First-principles data

crystal  space group  functional  Fermi-level limit for hole doping measured upward from the top of the valence band [eV]  n-type pinning energy below the conduction band minimum [eV]
MgHg2CdTe4  I-42m  r2SCAN+rVV10 with HSE06 band edges  0.05  -0.09
InAgP$_{2}$Se$_{6}$  P$\bar{3}$1c  r2SCAN+rVV10 with HSE06 band edges  -0.10  0.25